Simulation summary

AcPtI (P-3m1) by r2SCAN+rVV10 → ΔH_f -1.45 eV/atom
Ca6N3H2I (No. 164) by r2SCAN → ΔH_f -1.07 eV/atom
C8H8N18O8 (No. 2) by r2SCAN+rVV10 → ΔH_f -0.07 eV/atom
HfZrMnCu (No. 216) by r2SCAN → ΔH_f -0.02 eV/atom
EuCoSiN (No. 129) by r2SCAN → ΔH_f -0.97 eV/atom
Hf6SnSb (Pm-3) by r2SCAN → ΔH_f -0.27 eV/atom
Y8RuAl3 (No. 186) by r2SCAN → ΔH_f -0.35 eV/atom
Na4LiPu3O12 (No. 229) by r2SCAN → ΔH_f -2.35 eV/atom
Y4RhGa3 (No. 25) by r2SCAN → ΔH_f -0.75 eV/atom
C17H15N2O3P (P-1) by r2SCAN+rVV10 → ΔH_f -0.15 eV/atom
Ag2HgF8 (No. 124) by r2SCAN → ΔH_f -1.32 eV/atom
C8H15B9O2Ru (No. 4) by r2SCAN+rVV10 → ΔH_f -0.15 eV/atom